Calculated properties

When a surface Hf atom (bonded to 4 O and 2 F, and to Cl of the adsorbate; 1.0 Å below the adsorbate-free surface's top heavy atom) beside intact adsorbed MoO2Cl2 on fluorine-terminated m-HfO$_{2}$(001) with a bridging F density of 7.6 nm⁻² (surface coverage 0.95 nm⁻²) is calculated with HSE06 ΔSCF on r2SCAN+rVV10 geometries (remark: its lab check passed, but had no case like this; one of several forms of this termination; the surface is metastable, as it has a lower form; partly dissociated, with a bond stretched by over 18%; its calibration, in a metal, may not carry over; less sure for a transition metal in a compound), the core-level Hf 4f7/2 binding energy (from the vacuum level of the adsorbate-free surface, calibrated to one measured line) is 23.23 eV.